Simulation summary

According to r2SCAN+rVV10, Ba,W-codoped polar orthorhombic Hf0.5Zr0.5O2 (Pca2₁) with 3.12% Ba and 3.12% W on the cation sites (zero external stress, random alloy modelled by one Hf15Zr15BaWO64 SQS) has an effective coordination number of W of 6.1, a mean bond length of W of 1.968 Å, an effective coordination number of O of 3.3 and a mean bond length of O of 2.128 Å.